LiIrCdH6 (F-43m) | r2SCAN meta-GGA | average volume per atom: 8.7 Å3/atom
Ni3Sc2O6 (C2/m) | r2SCAN+U | average volume per atom: 10.6 Å3/atom